First-principles data

crystal & case & theory & remark & ¹³C Fermi contact term a [MHz] & axial component b of the carbon-13 hyperfine tensor (A∥ = a + 2b) [MHz] \\
\hline
cubic diamond (C) & complex formed by a substitutional germanium dopant and a carbon vacancy ($\mathrm{Ge_{C}}$–$\mathrm{V_{C}}$), charge +1, spin 1/2, about C2h symmetry, nucleus: C with 4 C at 1.53 to 1.55 Å, 2.44 Å from the atom with the most spin, mean of 4 alike & r2SCAN on HSE06 geometries & in a test radical the isotropic part was over 25% off the all-electron value & 9.71 & 2.77 \\